DFT results

A (100)-oriented surface of Ti2VGe2 (space group P4/mbm, no. 127) (6.5 Å film) was studied in SevenNet-0 (machine-learned potential), where its surface energy equals 2.2 J/m2. Within rVV10, P on the Se site (P_Se) (site 1 of 7) in Hf4SnS3Se7 (space group P3m1, no. 156) (14.3% P) (remark: doubtful) is found to have a total magnetization of the cell of 0.098 Bohr magnetons and a maximum local spin moment of 0.036 Bohr magnetons. Within optPBE-vdW, a neutral Hf vacancy in HfTa3C2 (space group P63/mmc) (48-atom cell, from the pure elements) (remark: doubtful: it includes the strain energy of another functional's geometry) is found to have a formation energy E_f of 2.7 eV. Within r²SCAN, Mn on the Mg site (Mn_Mg) in antifluorite Mg2C (1 in 32) is found to have a total magnetization of the cell of 5 Bohr magnetons and a maximum local spin moment of 4.045 Bohr magnetons. Within r2SCAN+rVV10+SOC, Ba2MgSbO6 (space group Fm-3m, no. 225) is found to have an average DOS within approximately ±0.4 eV of the Fermi level of 0.658 states/eV per atom. Within r2SCAN+SOC, LaAu2ZnGa2 (space group P-3m1, no. 164) is found to have a ΔE_f of -0.6 eV per atom. LaZrCu (space group Cmcm, no. 63) was studied in MACE-MPA-0 (machine-learned potential), where its average volume per atom equals 24 A^3/atom. Within PBEsol, a neutral Zr-on-Hf antisite (Zr_Hf) in HfZrCS (space group R3m, no. 160) (28-atom cell) (remark: doubtful) is found to have an average DOS within approximately ±0.4 eV of the Fermi level of 0.169 states/eV per atom.